Calculated properties

We ran PBEsol Born charges on the cell's unreacted Si-H bonds (7, held in place) around the step Cl* + H* → HCl(g) (at two bonded surface atoms (Si-Cl and Ge-H)) on Si(110) slab with H atoms on the remaining surface sites (1.3 nm² cell) (remark: not checked against measurements; the product may have lower forms; rough, from few k-points) and found that its summed infrared intensity of their stretches (after the step, field normal to the surface) is 49 km/mol.
We ran rev-vdW-DF2 on the (131) face of orthorhombic ScSi in Cmcm, #63 (outer planes as cut: Sc/Si/Si/Sc at depths of 0.0/0.3/0.4/0.7 Å, axes: 4.0 × 9.9 × 3.7 Å) (remark: not checked against measurements) and found that its work function is 3.75 eV.